The complex formed by a substitutional Ga impurity at the Sn site and a substitutional Ga impurity at the Sn site (GaSn–GaSn) in cassiterite (SnO2) (charge -1, spin 1/2, about Cs symmetry, nucleus: Sn with 6 O at 2.05 to 2.09 Å, 3.76 Å from the atom with the most spin) was studied in HSE06 hybrid DFT (remark: the isotropic part lacks core polarization), where its principal ¹¹⁹Sn hyperfine value (smallest in size) equals 9.27 MHz, its principal ¹¹⁹Sn hyperfine value (middle in size) equals 10.4 MHz and its principal ¹¹⁹Sn hyperfine value (largest in size) equals 10.7 MHz.